Computed values

We ran DFT (r2SCAN) on SrAu2Zn (space group No. 62) and found that its density of states at the Fermi level with spin-orbit coupling is 0.41 per eV per atom.
When Zr11Ir4Zn9 (space group No. 65) is calculated with DFT (r2SCAN), the density of states at the Fermi level with spin-orbit coupling is 0.48 per eV per atom and the E_coh (SOC) is 4.71 eV per atom.
When Sr2Au4Zn3Ge (space group No. 115) is calculated with DFT (r2SCAN), the density of states at the Fermi level with spin-orbit coupling is 0.32 per eV per atom.
When Hf4Ti2In3N3 (space group C2/c) is calculated with DFT (r2SCAN), the density of states at the Fermi level with spin-orbit coupling is 0.41 per eV per atom.
When Pd2AuGe4 (space group No. 166) is calculated with DFT (r2SCAN), the density of states at the Fermi level with spin-orbit coupling is 0.34 per eV per atom.
When LaMgIrGe2 (space group No. 119) is calculated with DFT (r2SCAN), the density of states at the Fermi level with spin-orbit coupling is 0.43 per eV per atom.
When Hf5PdZn4 (space group No. 123) is calculated with DFT (r2SCAN), the density of states at the Fermi level with spin-orbit coupling is 0.45 per eV per atom.
When MgTaRh2 (space group No. 123) is calculated with DFT (r2SCAN), the density of states at the Fermi level with spin-orbit coupling is 0.67 per eV per atom and the E_coh (SOC) is 5.53 eV per atom.
We ran DFT (r2SCAN) on PaPdSi (space group No. 156) and found that its density of states at the Fermi level with spin-orbit coupling is 1.01 per eV per atom.
We ran DFT (r2SCAN) on AcRuSbO (space group No. 129) and found that its density of states at the Fermi level with spin-orbit coupling is 0.24 per eV per atom.
We ran DFT (r2SCAN) on Sr2MnReN4 (space group No. 59) and found that its density of states at the Fermi level with spin-orbit coupling is 0.23 per eV per atom.
When ScHfPt (space group No. 62) is calculated with DFT (r2SCAN), the density of states at the Fermi level with spin-orbit coupling is 0.51 per eV per atom and the E_coh (SOC) is 6.07 eV per atom.
We ran DFT (r2SCAN) on ScZrPtGa (space group No. 38) and found that its density of states at the Fermi level with spin-orbit coupling is 0.66 per eV per atom.
When LaPtAlN (space group No. 129) is calculated with DFT (r2SCAN), the density of states at the Fermi level with spin-orbit coupling is 0.32 per eV per atom and the E_coh (SOC) is 5.69 eV per atom.
We ran DFT (r2SCAN) on Hf3Nb3Ru10B4 (space group No. 38) and found that its density of states at the Fermi level with spin-orbit coupling is 0.23 per eV per atom and its E_coh (SOC) is 6.82 eV per atom.
We ran r²SCAN+rVV10 on TaTe2 (space group No. 12) and found that its density of states at the Fermi level with spin-orbit coupling is 0.02 per eV per atom.
We ran DFT (r2SCAN) on La4Sn5Ge2 (space group No. 10) and found that its density of states at the Fermi level with spin-orbit coupling is 0.39 per eV per atom.
When La8Bi4AsTe3 (space group No. 166) is calculated with r²SCAN+rVV10, the density of states at the Fermi level with spin-orbit coupling is 0.44 per eV per atom.
When CrPd6Sn (space group P4/mmm) is calculated with DFT (r2SCAN), the density of states at the Fermi level with spin-orbit coupling is 0.88 per eV per atom.
We ran DFT (r2SCAN) on ScCoSn4 (space group No. 140) and found that its density of states at the Fermi level with spin-orbit coupling is 0.42 per eV per atom.
We ran DFT (r2SCAN) on Au3Cd5 (space group I4/mcm) and found that its density of states at the Fermi level with spin-orbit coupling is 0.16 per eV per atom.
We ran DFT (r2SCAN) on Sr2AgAu4Al3 (space group No. 115) and found that its density of states at the Fermi level with spin-orbit coupling is 0.41 per eV per atom.
We ran DFT (r2SCAN) on Ti2Ta3Rh (space group C2/m) and found that its density of states at the Fermi level with spin-orbit coupling is 0.96 per eV per atom and its E_coh (SOC) is 6.43 eV per atom.
When ScIrGe2 (space group No. 71) is calculated with DFT (r2SCAN), the density of states at the Fermi level with spin-orbit coupling is 0.35 per eV per atom.